DFT results

bare Ru(0001) against amorphous Si₃N₄ having 4.3 NH₂ and 4.3 NH sites per nm², initial uptake of tetrakis(dimethylamido)titanium after the inhibitor acetic acid (100 Pa; a full layer wherever it stays), precursor pressure of 10 Pa | transition-state theory on rev-vdW-DF2//r2SCAN+rVV10 (no better than guessing on published processes) (remark: this method missed its lab check on sticking probabilities; first steps on ideal surfaces, not a film's selectivity; one patch of a glass that a learned potential made; the slab has a lower form; this approach missed its lab check on selectivity; uptake on Ru(0001) is rough) | log10 of the uptake rate on Ru(0001) over that on Si3N4 (150 °C) -34.9 | log10 of the uptake rate on Ru(0001) over that on Si3N4 (250 °C) -28.8 | log10 of the uptake rate on Ru(0001) over that on Si3N4 (350 °C) -24.6